Simulation summary

## CuAuCs2O2 (C2/m)
DFT (r2SCAN) results
formation energy: -1.00 eV/atom

## ScSbSeTe2 (Imm2), on the lattice of AsSbSeTe2
DFT (PBEsol) results
mean distance to the nearest neighbour: 2.837 Å
mean distance from the Sc site to its 6 nearest neighbours: 2.873 Å

## Fe3Tl2Na4O6 (C2/c)
PBE+U results
lattice constant a: 12.58 Å
lattice constant b: 13.49 Å
lattice constant c: 6.450 Å
β of the conventional cell: 119.1 °

## NbPb2ScO6 (Pmm2)
DFT (PBE) results
volume: 14.5 Å³/atom

## Sn3CdS4 (R-3m), +3% uniaxial strain along [0001]
DFT (PBE) results
remark: doubtful: the gap is so narrow that the bands may be crossed or inverted
calculated smallest direct gap: 0.178 eV

## Bi2Se2Te, 2D sheet
PBE+D3(BJ) results
electron affinity: 4.76 eV

## ordered In0.75Al0.25P0.75As0.25 (Aem2)
DFT (PBEsol) results
energy relative to the Cm order: 0.207 meV/atom

## MoMn3Cu2C (Fd-3m)
DFT (PBE) results
volume: 11.9 Å³/atom

## ZrSi3O8 (Fmm2), +3% biaxial strain in the (100) plane
GLLB-SC results
remark: doubtful
hole mass (harmonic mean over directions): 2.154 m_e

## CdCuCl4 (I-4)
MACE-MPA-0 (machine-learned potential) results
remark: without LO-TO splitting
highest zone-center phonon frequency: 283 cm-1

## 2H-GaP, +3.6% shear strain between [0001] and [11-20]
DFT (PBEsol) results
remark: doubtful
static dielectric constant: 12.3
observed: unstrained GaP (cubic, F-43m): static permittivity = 11

## Ga5InP6 (Cm)
PET-MAD-S 1.6 (machine-learned potential) results
shear modulus (Hill average): 46.22 GPa
Young's modulus (Hill average): 115.5 GPa